DFT results

We ran RPBE on a neutral Hf vacancy ($\mathrm{V_{Hf}}$) in a sheet of SnHf$_{2}$S$_{6}$ (27-atom supercell, elemental reference states) (remark: doubtful: it includes the strain energy of another functional's geometry) and found that its ΔE$_{f}$ is 6.78 eV.
When neutral Li on the Te site ($\mathrm{Li_{Te}}$) in LiKTe (P4/nmm, no. 129) (+1.5% biaxial (001) strain, 24-atom supercell, elemental reference states) is calculated with AM05 (remark: doubtful: it includes the strain energy of another functional's geometry), the ΔE$_{f}$ is 4.68 eV.
When a neutral Si vacancy ($\mathrm{V_{Si}}$) (site 2 of 4) in PdPt$_{3}$Si$_{4}$ (Pm, no. 6) (32-atom supercell, elemental reference states) is calculated with PBE, the ΔE$_{f}$ is 0.53 eV.
We ran vdW-DF2 on a neutral As vacancy (site 2 of 5) in Ga4AlAs5 (R3m) (30-atom cell, from the pure elements) (remark: doubtful: it includes the strain energy of another functional's geometry) and found that its ΔE$_{f}$ is 1.96 eV.
We ran LAK on a neutral As vacancy ($\mathrm{V_{As}}$) in ordered AlSb$_{0.5}$As$_{0.5}$ (P-4m2, no. 115) (32-atom supercell, elemental reference states) (remark: doubtful: it includes the strain energy of another functional's geometry) and found that its ΔE$_{f}$ is 4.69 eV.
When a neutral Al vacancy ($\mathrm{V_{Al}}$) (site 2 of 3) in ordered ZnIn$_{0.5}$Al$_{1.5}$O$_{4}$ (Cm, no. 8) (28-atom supercell, elemental reference states) is calculated with PBE, the ΔE$_{f}$ is 10.82 eV.
When a neutral Hf vacancy ($\mathrm{V_{Hf}}$) (site 1 of 2) in hafnium carbide (P6$_{3}$mc, no. 186) (32-atom cell, C-rich growth conditions) is calculated with vdW-DF (remark: doubtful: it includes the strain energy of another functional's geometry), the ΔE$_{f}$ is 7.06 eV.
When a neutral Se vacancy ($\mathrm{V_{Se}}$) (site 2 of 2) in γ-indium monoselenide (28-atom cell, In-rich growth conditions) is calculated with r2SCAN+rVV10 (remark: doubtful: it includes the strain energy of another functional's geometry), the ΔE$_{f}$ is 1.27 eV.
We ran PET-OMat-S (machine-learned potential) on neutral interstitial Co ($\mathrm{Co_{i}}$) in CoIrSi$_{4}$ (R-3m, no. 166) (24-atom supercell, elemental reference states) and found that its ΔE$_{f}$ is -0.48 eV.
When a neutral Se vacancy ($\mathrm{V_{Se}}$) (site 2 of 4) in FeCu$_{2}$SSe$_{2}$ (P3m1, no. 156) (36-atom supercell, elemental reference states) is calculated with PET-OMat-S (machine-learned potential), the ΔE$_{f}$ is 0.93 eV.
When a neutral Sb vacancy (site 1 of 4) in In5AlN2Sb4 (Pm) (24-atom cell, from the pure elements) is calculated with LDA (remark: doubtful: it includes the strain energy of another functional's geometry), the ΔE$_{f}$ is 1.83 eV.
We ran PBEsol on a neutral N vacancy ($\mathrm{V_{N}}$) (next to 3 Ge and 1 Hf) in Hf$_{3}$Ge$_{3}$N$_{8}$ (Imm2, no. 44) (28-atom supercell, elemental reference states) and found that its ΔE$_{f}$ is 1.74 eV.
When neutral I on the Br site ($\mathrm{I_{Br}}$) in ordered CsI$_{0.75}$Br$_{0.25}$ (Im-3m, no. 229) (32-atom supercell, elemental reference states) is calculated with PBE, the ΔE$_{f}$ is 0.34 eV.
When neutral Se on the Bi site ($\mathrm{Se_{Bi}}$) (site 3 of 3) in nevskite (bismuth monoselenide) (36-atom cell, Bi-rich growth conditions) is calculated with PBE+D4 (remark: doubtful: it includes the strain energy of another functional's geometry), the ΔE$_{f}$ is 2.44 eV.
When a neutral S vacancy ($\mathrm{V_{S}}$) (site 6 of 7) in Nb$_{3}$WS$_{7}$Se (P3m1, no. 156) (36-atom supercell, elemental reference states) is calculated with PBE+D3(BJ), the ΔE$_{f}$ is 3.87 eV.
We ran PBE on a neutral La-on-Y antisite in LaYO3 (P3m1) (30-atom cell, from the pure elements) (remark: doubtful: it includes the strain energy of another functional's geometry) and found that its ΔE$_{f}$ is 0.78 eV.
We ran r²SCAN on a neutral Co-on-Pd antisite (site 1 of 2) in RuCoPd2Si8 (P2/m) (24-atom cell, from the pure elements) (remark: doubtful: it includes the strain energy of another functional's geometry) and found that its ΔE$_{f}$ is -0.42 eV.
When neutral Si on the Mo site ($\mathrm{Si_{Mo}}$) in MoSi$_{3}$C$_{4}$ (P3m1, no. 156) (32-atom supercell, elemental reference states) is calculated with PBE (remark: doubtful: it includes the strain energy of another functional's geometry), the ΔE$_{f}$ is -0.42 eV.
We ran MACE-MPA-0 (machine-learned potential) on a neutral Ga vacancy ($\mathrm{V_{Ga}}$) (next to 1 As and 3 P) in Ga$_{3}$P$_{2}$As (Imm2, no. 44) (30-atom supercell, elemental reference states) and found that its ΔE$_{f}$ is 2.68 eV.
We ran PBEsol on a neutral Ga vacancy ($\mathrm{V_{Ga}}$) (site 1 of 2) in Ga$_{4}$CaO$_{7}$ (C2/c, no. 15) (24-atom supercell, elemental reference states) (remark: doubtful: it includes the strain energy of another functional's geometry) and found that its ΔE$_{f}$ is 9.59 eV.
When neutral Te on the Pt site ($\mathrm{Te_{Pt}}$) in 1T-platinum ditelluride (27-atom cell, Te-rich growth conditions) is calculated with PBE+D3(BJ), the ΔE$_{f}$ is 0.82 eV.
We ran LDA on neutral As on the P site ($\mathrm{As_{P}}$) in ordered AlP$_{0.25}$As$_{0.75}$ (Pmm2, no. 25) (32-atom supercell, elemental reference states) (remark: doubtful: it includes the strain energy of another functional's geometry) and found that its ΔE$_{f}$ is 0.22 eV.
When a neutral C vacancy ($\mathrm{V_{C}}$) in CaNa$_{4}$CS (P-6m2, no. 187) (28-atom supercell, elemental reference states) is calculated with PBEsol, the ΔE$_{f}$ is -0.95 eV.
When neutral interstitial Nb ($\mathrm{Nb_{i}}$) in stibiocolumbite (SbNbO$_{4}$) (48-atom supercell, elemental reference states) is calculated with PET-OMat-S (machine-learned potential), the ΔE$_{f}$ is 1.02 eV.